Ta₅Mo (space group Cmmm) by r2SCAN meta-GGA → density of states within about 0.2 eV of the Fermi energy 1.047 states/eV per atom